{"formula": "NbWS3Se", "sg": "P2_1/m, #11", "xc": "LDA", "remark": "doubtful: it includes the strain energy of another functional's geometry", "enthalpy of formation [eV per atom]": -1.04}
{"formula": "Ti3AuAl2", "sg": "P4/mmm", "xc": "MACE-MPA-0 (machine-learned potential)", "enthalpy of formation [eV per atom]": -0.40}
{"formula": "Mg2Co3Ga", "sg": "P63/mmc", "xc": "PBEsol", "enthalpy of formation [eV per atom]": -0.13}
{"formula": "Pb7S6Te", "sg": "R-3m, #166", "xc": "PET-MAD-S 1.6 (machine-learned potential)", "enthalpy of formation [eV per atom]": -0.67}
{"formula": "VAs4", "sg": "C2/c, #15", "xc": "HSE06", "remark": "doubtful: it includes the strain energy of another functional's geometry", "enthalpy of formation [eV per atom]": -0.17}
{"formula": "Hf3TiS4Se4", "sg": "Cm, #8", "xc": "PET-OMAD-S+D3(BJ) (machine-learned potential)", "enthalpy of formation [eV per atom]": -1.44}
{"formula": "W6Ag", "sg": "R-3, #148", "xc": "PET-OMat-S (machine-learned potential)", "enthalpy of formation [eV per atom]": 0.28}
{"formula": "Bi4S2SeTe3", "sg": "Imm2", "xc": "SOGGA", "remark": "doubtful: it includes the strain energy of another functional's geometry", "enthalpy of formation [eV per atom]": -0.05}
{"formula": "TiPt2Cu", "sg": "I4/mmm, #139", "xc": "PBEsol", "enthalpy of formation [eV per atom]": -0.76}
{"formula": "LiHg2InS4", "sg": "Pmn2_1, #31", "xc": "PBEsol+D3(BJ)", "remark": "doubtful: it includes the strain energy of another functional's geometry", "enthalpy of formation [eV per atom]": -0.70}
{"formula": "HfTi2Ga2", "sg": "P4/mbm, #127", "xc": "HSE06", "enthalpy of formation [eV per atom]": -0.45}
{"formula": "CsRb3Sn4Bi4", "sg": "Cm, #8", "xc": "r2SCAN", "enthalpy of formation [eV per atom]": -0.36}
{"formula": "Ti4AuGaC2", "sg": "P-6m2", "xc": "HSE06", "remark": "doubtful: it includes the strain energy of another functional's geometry", "enthalpy of formation [eV per atom]": -0.82}
{"formula": "Rb3Cd2Cl7", "sg": "I4/mmm, #139", "xc": "PBEsol", "enthalpy of formation [eV per atom]": -1.60}
{"formula": "Au2AgZn4", "sg": "R-3m, #166", "xc": "SevenNet-l3i5 (machine-learned potential)", "enthalpy of formation [eV per atom]": -0.18}
{"formula": "Sc4BiSbS2", "sg": "C2/c, #15", "xc": "PET-OMAD-S (machine-learned potential)", "enthalpy of formation [eV per atom]": -1.35}
{"formula": "RuCo2Ni3Al6", "sg": "Pmm2", "xc": "MACE-MPA-0 (machine-learned potential)", "enthalpy of formation [eV per atom]": -0.64}
{"formula": "ordered In0.75Ga0.25P", "sg": "Pm-3m, #221", "xc": "BEEF-vdW", "enthalpy of formation [eV per atom]": 0.07}
{"formula": "MoNiCu", "sg": "P-6m2, #187", "xc": "SevenNet-0 (machine-learned potential)", "enthalpy of formation [eV per atom]": 0.05}
{"formula": "ordered SnS0.5Se0.5", "sg": "Pmc2_1, #26", "case": "isolated sheet, 1 layer thick", "xc": "r2SCAN+rVV10", "enthalpy of formation [eV per atom]": -0.37}
{"formula": "IrGa2O6", "sg": "Pnnm, #58", "xc": "HSE06", "remark": "doubtful: it includes the strain energy of another functional's geometry", "enthalpy of formation [eV per atom]": -1.14}
{"formula": "HgZn2Se3", "sg": "Cc, #9", "xc": "r2SCAN+rVV10", "remark": "doubtful: it includes the strain energy of another functional's geometry", "enthalpy of formation [eV per atom]": -0.61}
{"formula": "Cu2CdGeS3Te", "sg": "Cm", "xc": "WC", "remark": "doubtful: it includes the strain energy of another functional's geometry", "enthalpy of formation [eV per atom]": -0.33}
{"formula": "SrSn2Te3", "sg": "P-3m1", "xc": "revTPSS", "remark": "doubtful: it includes the strain energy of another functional's geometry", "enthalpy of formation [eV per atom]": -0.79}
{"formula": "PdAuIn2", "sg": "Fm-3m, #225", "xc": "TM", "remark": "doubtful: it includes the strain energy of another functional's geometry", "enthalpy of formation [eV per atom]": -0.33}
{"formula": "CaPtO3", "sg": "P6_322, #182", "xc": "RPA@r2SCAN", "enthalpy of formation [eV per atom]": -1.65}
{"formula": "ScHf3Pt2", "sg": "Pmc2_1, #26", "xc": "MS0", "remark": "doubtful: it includes the strain energy of another functional's geometry", "enthalpy of formation [eV per atom]": -0.94}
{"formula": "Ti2CF2", "sg": "P-3m1", "xc": "LDA", "remark": "doubtful: it includes the strain energy of another functional's geometry", "enthalpy of formation [eV per atom]": -2.38}
{"formula": "Sr3Mg2", "sg": "P4/mmm, #123", "xc": "BLYP", "remark": "doubtful: it includes the strain energy of another functional's geometry", "enthalpy of formation [eV per atom]": -0.07}
{"formula": "RhPt3Pd3", "sg": "R-3, #148", "xc": "SevenNet-0 (machine-learned potential)", "enthalpy of formation [eV per atom]": 0.00}
{"formula": "PrGeSi", "sg": "Imma, #74", "xc": "PBEsol", "enthalpy of formation [eV per atom]": -0.66}
{"formula": "SrBi2HfSO5", "sg": "P1, #1", "xc": "BEEF-vdW", "remark": "doubtful: it includes the strain energy of another functional's geometry", "enthalpy of formation [eV per atom]": -2.11}